First-principles data

Compound, Symmetry, Theory, Remark, Result
NaCl-type GaSb, -, DFT-PBEsol, -, volume per atom 23.1 A^3/atom
Mg6Pd2Ga, No. 164, TM, -, formation enthalpy -0.31 eV per atom
Bi4As2Se3S, Cm, DFT-PBEsol, -, Hill shear modulus 20.83 GPa; VRH Young's modulus 52.97 GPa; Γ-point frequency of the computational cell's topmost phonon branch 264.0 cm^-1; Bi2AsS2–Bi2AsSe2 mixing energy (C2/m endmembers as reference) 1.590 meV/atom; Poisson's ratio ν_H in the Hill approximation 0.271; longitudinal sound velocity v_l (polycrystalline) 2.896 km s⁻¹
NaYSe2, No. 164, DFT-PBEsol, -, volume per atom 25.4 A^3/atom
InGa4Sb5, I-4m2, SevenNet-l3i5 (machine-learned potential), -, formation enthalpy -0.12 eV per atom
Ru4PtAl5, P4/mmm, DFT-PBEsol, -, electron-phonon resistivity at 300 K 11.6 μΩ-cm
ZnB2SiO6, No. 148, DFT-PBEsol, -, single-crystal elastic constant C33 252.9 GPa; single-crystal elastic constant C44 53.74 GPa; Poisson's ratio ν_H in the Hill approximation 0.286; longitudinal sound velocity v_l (polycrystalline) 8.624 km s⁻¹; isotropic aggregate V_S 4.720 km s⁻¹; Debye temperature from elastic constants 776.1 K
Zn3InAlS6, R3m, HSE06+D3(BJ), -, formation enthalpy -0.95 eV per atom
KIrS2, No. 166, optB88-vdW, -, Debye temperature from elastic constants 325.2 K
HfSn3S6Se2, No. 12, DFT-PBEsol, without LO-TO splitting, highest optical phonon frequency at Γ 308 cm^-1
Ba2AuP, No. 225, r²SCAN+SOC, -, m_h* (harmonic average over directions) 0.254 m_0
Ru4CuPtAl6, No. 12, r²SCAN-L, -, formation enthalpy -0.77 eV per atom